Computed values

At the r2SCAN meta-GGA level, the (10-10) surface of Ca4Zn3Sn (R-3m) (4.5 Å film) shows an E_vac − E_F of 2.71 eV.
At the HSE12s level, the (110) surface of SrAu2Ge2 (P4/nmm) (8.9 Å film) shows an E_vac − E_F of 3.92 eV.
According to HSE06 hybrid DFT, a (100)-oriented MgNi2P2 surface (#139) (11.5 Å film) has an E_vac − E_F of 4.46 eV.
At the DFT (PBEsol) level, a (010)-oriented orthorhombic nickel germanide surface (#62) (6.9 Å film) shows an E_vac − E_F of 4.66 eV.
At the HISS level, a (110)-oriented Fe2CoPtB2 surface (#42) (7.4 Å film) (remark: doubtful: the run may have ended in a false, metastable or unconverged electronic or spin state) shows an E_vac − E_F of 4.45 eV.
According to r2SCAN meta-GGA, the (11-20) surface of Pd2Te3 (R-3m) (4.0 Å film) has an E_vac − E_F of 5.03 eV.
At the DFT (PBEsol) level, a (110)-oriented ScZrRuFe surface (#216) (6.7 Å film) shows an E_vac − E_F of 4.27 eV.
According to r2SCAN meta-GGA, a (110)-oriented VMnCoSi surface (#216) (7.9 Å film) (remark: doubtful) has an E_vac − E_F of 4.67 eV.
According to r2SCAN meta-GGA, a (110)-oriented V2MoMn surface (#216) (4.2 Å film) has an E_vac − E_F of 4.53 eV.
According to r2SCAN meta-GGA, a (10-10)-oriented Ti2CoGa3 surface (#194) (8.7 Å film) has an E_vac − E_F of 4.00 eV.
According to HSE12, a (100)-oriented LaYSbO2 surface (#107) (3.9 Å film) has an E_vac − E_F of 4.06 eV.
According to HSEsol, a (001)-oriented surface of ZrGe (zirconium monogermanide) (#62) (5.4 Å film) has an E_vac − E_F of 4.10 eV.
At the DFT-LDA level, a (101) film of Sc2Sb (about 7 Å thick, with Lu for the outermost Sc) shows an E_vac − E_F of 3.37 eV.
According to HSE06 hybrid DFT, a (100)-oriented surface of GaSb (gallium antimonide) (#119) (10.9 Å film) has an E_vac − E_F of 4.47 eV. Measurements on GaSb (F-43m) find a work function of 4 eV (single crystal, (100) face, p-type).
According to HISS, a thin (001)-oriented layer of La2SnO (about 9 Å thick (on the ordered crystal's own axes), with Lu for the outermost La) (remark: doubtful: this k-mesh is coarse for a metal) has an E_vac − E_F of 3.82 eV.
At the optB88-vdW level, a (001)-oriented surface of Rh (rhodium) (9.4 Å film) shows an E_vac − E_F of 5.44 eV. In the lab, Rh (Fm-3m) shows a work function of 4.98 eV (thermionic).
According to DFT (PBEsol), the (010) surface of FePdSb4 (P21/c) (9.5 Å film) (remark: doubtful: the cells may differ in a second way, such as a distortion that only some of them made, so their differences needn't come from the stated change) has an E_vac − E_F of 4.38 eV.
At the r2SCAN meta-GGA level, a (11-20)-oriented Ru2CoNi3 surface (#156) (5.2 Å film) (remark: doubtful) shows an E_vac − E_F of 4.45 eV.
According to HSE06 hybrid DFT, a (010)-oriented Ag5Al surface (#65) (6.0 Å film) (remark: doubtful) has an E_vac − E_F of 4.23 eV.
At the HISS level, a (010)-oriented Sc3RhCo2Ge3 surface (#38) (11.0 Å film) shows an E_vac − E_F of 3.46 eV.
At the DFT (PBEsol) level, a (110)-oriented Ti2MnFe surface (#123) (6.2 Å film) shows an E_vac − E_F of 4.61 eV.
According to HISS, a (001)-oriented Ag2Zn8Ga surface (#12) (12.7 Å film) has an E_vac − E_F of 4.28 eV.
According to DFT (PBEsol), a (001)-oriented TiV3 surface (#63) (8.4 Å film) has an E_vac − E_F of 4.58 eV.
According to HSE06 hybrid DFT, a (11-20) film of PdSe2 (about 8 Å thick, with Pt for the outermost Pd) has an E_vac − E_F of 5.13 eV.